With PET-OMat-S (machine-learned potential), we obtain for Mo4Ag (space group I4/m) a lowest zone-center optical phonon frequency (negative if imaginary) of 127.0 cm⁻¹.
Calculations on C10H4Br4N2 (space group Cc) (under an applied pressure of 4 GPa) with r2SCAN-L (remark: doubtful) yield a hole effective mass (harmonic mean over directions) of 5.531 m₀.
With SevenNet-0 (machine-learned potential), we obtain for BeCu2ZrS4 (space group I-42m) an incompressibility of 80 GPa.
With LAK, we obtain for CdBe4S3Te2 (space group Imm2) (+3.38% shear strain between [001] and [100]) a hole effective mass (harmonic mean over directions) of 0.452 m₀.